First-principles data

crystal, symmetry, case, method, remark, result
Ho2Si4CN6, P21/c, "Zr on Ho's site, site 4e at 0.16 0.09 0.42", r2SCAN with HSE06 band edges, further charges may be stable, zero phonon line (hole capture at charge 0) 3.28 eV; relaxation energy (hole capture at charge 0) 0.74 eV; mean phonon energy (hole capture at charge 0) 66 meV; lower bound on the Huang Rhys factor (hole capture at charge 0) 11.3; classical barrier to nonradiative capture (hole capture at charge 0) 2.19 eV; emission peak if radiative (hole capture at charge 0) 2.54 eV
Hf5S8, C2/m, "(20-1) surface, ending in half a plane of Hf over 4 S", r²SCAN, -, tensile surface stress averaged over directions -0.7 N/m
monoclinic Zn₃(AsO₄)₂, #14, "Znᵢ, in the growth limit that most favours this defect", r2SCAN with HSE06 band edges, -, formation energy with Fermi level in mid gap 1.05 eV
orthorhombic RbLiHfS₃, #63, "Mg_Li, in the growth limit that most favours this defect", r2SCAN with HSE06 band edges, further charges may be stable, formation energy with Fermi level at valence band top (charge +1) -1.70 eV; formation energy with Fermi level at valence band top (charge 0) 0.80 eV
WC-type MoN, P-6m2, "(10-11) surface, ending in N over Mo and, on the other side, ending in Mo over N", r²SCAN, -, mean surface energy 1.79 J/m²; mean tensile surface stress averaged over directions 3.9 N/m
Cu3Sn, Cmcm, "(130) surface, ending in half a plane of Sn over 2 Cu, Cu, Cu and 2 Cu", r²SCAN, -, work function 4.42 eV
Pr4Ga2O9, P21/c, "Mg on Pr's site, site 4e at 0.17 0.62 0.57", HSE06, 4f levels left out, transition level above valence band (+2/+1) 1.20 eV; transition level below conduction band (+2/+1) 3.95 eV; transition level above valence band (+1/-1) 1.52 eV; transition level below conduction band (+1/-1) 3.63 eV
AuAlTe2, Ibam, interstitial H, DD-RSH-CAM, -, transition level above valence band (+1/0) 1.01 eV; transition level below conduction band (+1/0) 0.60 eV; transition level above valence band (0/-1) 1.46 eV; transition level below conduction band (0/-1) 0.15 eV
triclinic Y₅GaS₉ (010), #2, "terminated by a half layer of S, with S beneath, from the bulk band edges", HSE06, -, ionization energy 7.40 eV
Sr4NiO6, R-3c, "(01-12) surface, ending in half a plane of Sr over O", r2SCAN+U, -, surface energy 1.33 J/m²
Ca5P8, C2/m, "interstitial H, in the growth that favours it most", r2SCAN with HSE06 band edges, -, formation energy with Fermi level at valence band top (charge +1) 0.19 eV; formation energy with Fermi level at valence band top (charge -1) 3.06 eV
GdHoTi₂O₇, #227, chemically disordered alloy, r²SCAN, "The cell didn't keep the structure that is given, since the atoms of one kind of site moved 0.10 Å together, so its values are those of a distorted form", mixing energy 0.5 meV/atom; interaction parameter 0.011 eV per shared site; net spin moment without the 4f moments of Ho 0.00 μB/atom; density 6.79 g/cm³; volume above Vegard's law 0.2 %
monoclinic InGaZnO₄, #10, "W_In-N_O associate, ordered alloy", r²SCAN, N_O–W_In(+7) has rearranged away from the named sites; N_O–W_In(+7) may not be converged; N_O(+4) may not be converged; W_In(+3) may not be converged, binding energy (positive if they attract) (N_O(+4) + W_In(+3) → N_O–W_In(+7)) -2.51 eV
tetragonal BeZnSn₂As₄, #82, Va_As, DD-RSH-CAM, -, transition level above valence band (+1/0) 0.31 eV; transition level below conduction band (+1/0) 0.91 eV; transition level above valence band (0/-1) 0.60 eV; transition level below conduction band (0/-1) 0.62 eV
CsTa3O6(SeO3)2, P-3m1, "Cl on O's site, site 6i at 0.49 0.51 0.82, in the growth that favours it most", r2SCAN with HSE06 band edges, further charges may be stable, formation energy with Fermi level in mid gap 0.85 eV
SiGe, -, "Mn migration by the interstitial mechanism, ordered zinc-blende, charge +1, unpaired electrons: 4", HSE06, -, migration barrier (in all three dimensions) 0.56 eV